Computed values

Compound	Symmetry	Theory	Result
BaRhB	P4/nmm, tetragonal	r2SCAN+rVV10	plasma frequency 1.35 eV; rms Fermi velocity 2.66 ×10⁵ m/s; resistivity times mean free path 79.0 ×10⁻¹⁶ Ω m²; lowest plasma frequency 0.92 eV; highest plasma frequency 1.52 eV; resistivity times mean free path along best axis 66.4 ×10⁻¹⁶ Ω m²
CuIn2SbO6	R3, rhombohedral	r2SCAN meta-GGA	bulk over shear modulus 2.70; longitudinal sound speed 5.35 km/s; transverse sound speed 2.67 km/s; mean sound speed 2.99 km/s; Debye temperature 383 K; minimum lattice thermal conductivity 1.1 W/(m K)
Y6Ge3S14	P3	r2SCAN meta-GGA	shear modulus 26.7 GPa; Young's modulus 69.8 GPa; Poisson ratio 0.31; density 4.04 g/cm³; hydrostatic bulk modulus 55.7 GPa; universal anisotropy index 3.6
Sc5NiAu4	P4/mmm, tetragonal	r2SCAN meta-GGA	states at Fermi level with spin-orbit coupling 0.61 per eV per atom